DFT results

Task: estimate the scalar-relativistic r2SCAN result for an isolated pair of neutral Os and Tl atoms (lowest electronic state found, spin-unrestricted).
Answer: S² expectation value at an internuclear distance of 1 Å 0.76, S² expectation value at an internuclear distance of 1.1 Å 0.75, S² expectation value at an internuclear distance of 1.2 Å 0.76, S² expectation value at an internuclear distance of 1.3 Å 0.93, S² expectation value at an internuclear distance of 1.4 Å 0.81 and S² expectation value at an internuclear distance of 1.5 Å 0.77